DFT results

Q: What does r2SCAN meta-GGA give for Sc<sub>3</sub>Mg<sub>3</sub>PtSi<sub>2</sub> (#189)?
A: The average interband contribution to Im(ε) in the 800–2500 nm range is 28.

Q: What does r2SCAN meta-GGA give for NbNi4Ga (C2/m)?
A: The average interband contribution to Im(ε) in the 800–2500 nm range is 38.